DFT results

With HSE06, we obtain for monoclinic GaB4As5 (Cm, No. 8) a volume of 15 Å³ per atom.
Calculations on tetragonal MoRuV6 (P4/mmm, No. 123) with r²SCAN yield a density of states within about 0.2 eV of the Fermi level of 0.971 states/eV per atom.
With HSE06, we obtain for monoclinic PbAg2Br4 (C2/m, No. 12) (remark: without LO-TO splitting) a highest zone-center phonon frequency of 152 cm⁻¹.
With optB86b-vdW, we obtain for trigonal TiNbHfN3 (P312, No. 149) a density of states within about 0.4 eV of the Fermi level of 0.532 states/eV per atom.
With LDA, we obtain for monoclinic Ga2In3P4Sb (Cm, No. 8) (under +1.5% shear between [100] and [010]) an energy relative to the unstrained cell of 0.497 meV/atom and a shear stress of 0.438 GPa.
With HSE06, we obtain for tetragonal Rh2Zr2AsP (P-4m2, No. 115) a theoretical smallest direct gap of 1.927 eV.
With HSE06, we obtain for Sn3S5Se (R3) a theoretical smallest direct gap of 2.243 eV.
With r²SCAN, we obtain for rhombohedral AlSc2YN4 (R-3m, No. 166) (-1.6% biaxial strain parallel to (10-10)) (remark: without LO-TO splitting) a highest zone-center phonon frequency of 702 cm⁻¹.